Compound  Symmetry  Method  Formation energy per atom [eV atom⁻¹]  expt.
Zr<sub>4</sub>B<sub>6</sub>S  P6<sub>3</sub>/mmc  DFT (PBEsol)  -1.2  -
calcium aluminum nitride CaAlN  P4/nmm  DFT (r2SCAN)  -0.9  -
barium iridium aluminum silicide BaIrAl<sub>4</sub>Si<sub>2</sub>  P4/mmm  DFT (r2SCAN)  -0.6  -
LiB6C8N6  Pmm2  optB86b-vdW  -0.8  -
MnCo<sub>2</sub> intermetallic  I4/mmm  DFT (r2SCAN)  -0.1  -
Ba<sub>2</sub>SnSbO<sub>6</sub>  P4/mmm  r2SCAN+rVV10  -2.4  -
PbMg(TeO3)2  P212121  DFT (r2SCAN)  -1.5  -
tantalum selenide Ta<sub>5</sub>Se<sub>8</sub>  P-3m1  optB86b-vdW  -0.6  -
aluminum titanium nitride AlTiN<sub>2</sub>  R-3m  DFT (r2SCAN)  -1.6  -
rock salt lutetium mononitride  -  hybrid DFT (HSE06)  -1.9  formation enthalpy = -339 kJ/mol (rock salt)
Na<sub>4</sub>CaPd intermetallic  Cmcm  DFT (r2SCAN)  -0.2  -
Sc2Tc3Al  P63/mmc  DFT (r2SCAN)  -0.4  -
Ta9Mo2Tc9  Pmmm  DFT (r2SCAN)  -0.5  -
iron cobalt boride FeCoB<sub>2</sub>  Pmc2<sub>1</sub>  DFT (PBEsol)  -0.4  -
Ga<sub>3</sub>Al intermetallic  Pm-3m  DFT (PBEsol)  0.0  -
lanthanum oxytelluride  P-3m1  DFT (r2SCAN)  -3.2  -
magnesium cadmium sulfide Mg<sub>3</sub>CdS<sub>4</sub>  P-43m  DFT (r2SCAN)  -1.4  -
CaNi3B  Pm-3m  DFT (r2SCAN)  -0.2  -
calcium bismuth oxide Ca<sub>4</sub>BiO<sub>3</sub>  P6<sub>3</sub>/mmc  rev-vdW-DF2  -2.5  -
AgGe<sub>2</sub>SbTe<sub>4</sub>  R-3m  DFT (r2SCAN)  0.0  -
copper titanium selenide Cu<sub>4</sub>TiSe<sub>4</sub>  R3m  hybrid DFT (HSE06)  -0.7  -
Al<sub>4</sub>CON<sub>2</sub>  I-42m  DFT (r2SCAN)  -1.5  -
neodymium indium oxide  P6<sub>3</sub>cm  r2SCAN+rVV10  -2.8  -
La2BiTe  R-3m  r2SCAN+rVV10  -1.6  -
Tl<sub>3</sub>InSb<sub>2</sub>Te<sub>2</sub>Se<sub>4</sub>  P3m1  DFT (r2SCAN)  -0.4  -
HgGaAsS  Pmn2<sub>1</sub>  r2SCAN+rVV10  -0.4  -
AgCuSb<sub>2</sub>S<sub>4</sub>  P2<sub>1</sub>/m  DFT (r2SCAN)  -0.3  -
LiZnPSe<sub>4</sub>  I-4  r2SCAN+rVV10  -0.6  -
ScZr<sub>2</sub>N<sub>3</sub>F<sub>2</sub>  Cmcm  DFT (r2SCAN)  -2.6  -
NdGd<sub>3</sub>Ge<sub>4</sub>O<sub>14</sub>  R-3m  DFT (r2SCAN)  -2.8  -
rock salt scandium monoselenide  Fm-3m  DFT (r2SCAN)  -1.8  -
tin fluoride SnF<sub>3</sub>  R-3c  r2SCAN+rVV10  -2.5  -